When an O dangling bond with two Hf back bonds close to the interface of amorphous HfO₂ on monolayer MoS₂ (z = 1.5 Å into amorphous HfO₂, with z = 0 at interface 2) is calculated with HSE06+D3(BJ) (remark: one site in one model; shallow levels aren't counted), the stable charge with the Fermi level at the VBM of monolayer MoS2 is 1 e and the stable charge with the Fermi level at the CBM of monolayer MoS2 is -1 e.